Calculated properties

| formula | symmetry | theory | result |
|---|---|---|---|
| Sr3Th3UN8 | R-3m | r2SCAN shifted to the HSE06 gap + spin-orbit coupling | static refractive index n(0) 2.47; optical permittivity ε_opt 6.12; refractive index at 589 nm 2.70; long-wavelength Δn 0.246; Δn(589 nm) 0.362; photon energy at which the direct absorption coefficient reaches 1 μm⁻¹ 2.30 eV |
| PtP2O6F2 | P-3 | r2SCAN+rVV10 shifted to the HSE06 gap | static refractive index n(0) 1.79; optical permittivity ε_opt 3.20; refractive index at 589 nm 1.83; long-wavelength Δn 0.091; Δn(589 nm) 0.105; Abbe no. 30 |
| RbDy2Ag3Te5 | Cmcm, orthorhombic | r2SCAN+rVV10 shifted to the HSE06 gap | static refractive index n(0) 2.90; optical permittivity ε_opt 8.42; refractive index at 589 nm 3.56; long-wavelength Δn 0.178; Δn(589 nm) 0.282; photon energy at which the direct absorption coefficient reaches 1 μm⁻¹ 2.06 eV |
| K2BiNpO6 | Fm-3m, cubic | r2SCAN shifted to the HSE06 gap | static refractive index n(0) 2.31; optical permittivity ε_opt 5.33; refractive index at 589 nm 2.47; photon energy at which the direct absorption coefficient reaches 1 μm⁻¹ 3.07 eV; calculated absorption onset energy minus bandgap 1.01 eV; photon energy at which the direct absorption coefficient reaches 10 μm⁻¹ 3.85 eV |